| Compound | Symmetry | System | Functional | Remark | Substitution energy [eV] |
|---|---|---|---|---|---|
| L12 Ni3Ge | Pm-3m | Sc substituting for Ni, 1 in 24 | r2SCAN+rVV10 | doubtful: it includes the strain energy of another functional's geometry | -0.07 |